{"compound": "reaction Sc(MeCp)2* → Sc(cyclo[C(CH2)CHCHCHCH])(MeCp)* + H* on Al/Sc-terminated Al3Sc(111)", "method": "r²SCAN+rVV10//rev-vdW-DF2", "remark": "the same calculation in rev-vdW-DF2 missed its lab check", "activation barrier relative to the adsorbed reactant [eV]": 1.31}
{"compound": "SiBr2CH3* dissociation to SiBrCH3* + Br* over Si-terminated HfSi(210) (lattice constants b < c < a)", "method": "rev-vdW-DF2", "remark": "this method missed its lab check", "activation barrier relative to the adsorbed reactant [eV]": 0.07}
{"compound": "CH2CHCCH(ads) → CHCHCCH(ads) + H(ads) on the Rh(211) surface", "method": "r²SCAN+rVV10//rev-vdW-DF2", "remark": "the same calculation in rev-vdW-DF2 missed its lab check; the slab's lower magnetic state isn't used", "activation barrier relative to the adsorbed reactant [eV]": 0.59, "apparent activation barrier, referenced to the gas-phase reactant [eV]": -3.82}
{"compound": "formation of cyclo[CCH(O)CH2CH2CCHCH2CH]* and H* from cyclo[CCH(O)CH2CH2CCHCH2CH2]* on the Ru(0001) facet", "method": "r²SCAN+rVV10//rev-vdW-DF2", "remark": "the same calculation in rev-vdW-DF2 missed its lab check", "activation barrier relative to the adsorbed reactant [eV]": 0.37}